Calculations on a neutral vacant cadmium site (next to 1 S and 3 Se) in Cd3 Mg2 S1 Se4 (Imm2) (simulation box of 30 atoms) with GGA-PBEsol (remark: doubtful: it relaxed to a cell whose proportions differ from the given one's by over 8%) yield a total spin magnetic moment of the cell of 0.098 μ_B and a largest local magnetic moment (spin contribution) of 0.034 μ_B.

With LDA, we obtain for neutral hydrogen at an interstitial site in Cl1 Cs5 F4 (C2/m) (simulation box of 30 atoms) (remark: doubtful) a total spin magnetic moment of the cell of 0.000 μ_B and a largest local magnetic moment (spin contribution) of 0.000 μ_B.

Calculations on a bismuth dopant on a plutonium site in Cl6 Pu1 Rb2 (P-3m1) (16.7% Bi doping) with PBEsol+U (remark: doubtful: the moment doesn't fit the electron count, so bands are partly filled on this k-mesh) yield a total spin magnetic moment of the cell of 20.47 μ_B and a largest local magnetic moment (spin contribution) of 3.991 μ_B.

With r2SCAN+rVV10, we obtain for a tin dopant on a bismuth site in Bi1 Cs2 Li1 (Cmcm) (site fraction 1/8) a total spin magnetic moment of the cell of 1 μ_B and a largest local magnetic moment (spin contribution) of 0.240 μ_B.

With r2SCAN+rVV10, we obtain for Cl substituting for O (site 1 of 2) in Mg2FeTaO6 (R3) (16.7% Cl) (remark: not the ground state) a total spin magnetic moment of the cell of 4 μ_B and a largest local magnetic moment (spin contribution) of 3.428 μ_B.

Calculations on a sodium dopant on a lithium site in Cu2 Li2 O6 Te1 (C2/m) (site fraction 1/8) with BEEF-vdW yield a total spin magnetic moment of the cell of 0.000 μ_B and a largest local magnetic moment (spin contribution) of 0.554 μ_B.

With rev-vdW-DF2, we obtain for a neutral vacant carbon site (2-fold site) in H8CdC4N6S4 (P-1) (simulation box of 46 atoms) a total spin magnetic moment of the cell of 2 μ_B and a largest local magnetic moment (spin contribution) of 0.636 μ_B.

With GGA-PBEsol, we obtain for a neutral vacant gallium site in Al1 Cu2 Ga1 O4 (Pmma) (simulation box of 32 atoms) a total spin magnetic moment of the cell of 3 μ_B and a largest local magnetic moment (spin contribution) of 0.260 μ_B.

Calculations on a lutetium dopant on a barium site in scheelite-type barium tungsten oxide (I41/a) (site fraction 1/4) with r2SCAN+SOC (remark: doubtful) yield a total spin magnetic moment of the cell of 0.955 μ_B.

With AM05, we obtain for a cadmium dopant on an indium site in InGaZnO4 (indium gallium zinc oxide) (R3m) (site fraction 1/4) a total spin magnetic moment of the cell of 0.994 μ_B and a largest local magnetic moment (spin contribution) of 0.147 μ_B.

With r²SCAN, we obtain for an erbium dopant on a hafnium site (site 1 of 2) in Ge1 Hf2 O8 Si1 (Cmm2) (site fraction 1/8) a total spin magnetic moment of the cell of 3.926 μ_B and a largest local magnetic moment (spin contribution) of 3.055 μ_B.

With r²SCAN, we obtain for a tantalum dopant on an indium site in zinc-blende indium monoantimonide (site fraction 1/16) a total spin magnetic moment of the cell of 2 μ_B and a largest local magnetic moment (spin contribution) of 1.206 μ_B.

Calculations on a lanthanum dopant on a calcium site in As1 Ca2 Cs2 P1 (P4mm) (site fraction 1/8) with GGA-PBEsol (remark: doubtful) yield a total spin magnetic moment of the cell of 0.188 μ_B and a largest local magnetic moment (spin contribution) of 0.010 μ_B.

Calculations on a boron dopant on a phosphorus site (site 4 of 4) in monoclinic zinc diphosphide (site fraction 1/16) with MS1 (remark: doubtful: the moment doesn't fit the electron count, so bands are partly filled on this k-mesh) yield a total spin magnetic moment of the cell of 1.11 μ_B and a largest local magnetic moment (spin contribution) of 0.175 μ_B.

With r2SCAN+rVV10, we obtain for an iridium dopant on a ruthenium site in Ba2 La1 O6 Ru1 (P-1) (site fraction 1/4) (remark: not the ground state) a total spin magnetic moment of the cell of 11 μ_B and a largest local magnetic moment (spin contribution) of 1.811 μ_B.

With r2SCAN+SOC, we obtain for a chromium dopant on a magnesium site in zinc-blende magnesium selenide (F-43m) (12.5% Cr doping) a total spin magnetic moment of the cell of 4.001 μ_B, a largest local magnetic moment (spin contribution) of 3.789 μ_B and a maximum absolute site-resolved orbital moment m_orb of 0.014 μ_B.